formula; space group; functional; average volume of niobium atoms by Bader partitioning [Å³]; average volume of ruthenium atoms by Bader partitioning [Å³]; average volume of iridium atoms by Bader partitioning [Å³]
monoclinic Nb6RuIr5; C2/m; r²SCAN; 12.8; 17.1; 19.2